Computed values

With HSE06, we obtain for the V(S)× defect in Pb₂STe in P1̄ (32-atom simulation cell, with respect to the elemental phases) (remark: doubtful: it includes the strain energy of another functional's geometry) a formation energy of 2.2 eV.
With PET-OMat-S (machine-learned potential), we obtain for the Au(Co) defect in Sc₂Ru₃Co in R3̄m (site fraction 1/4) a substitution energy of 0.1 eV.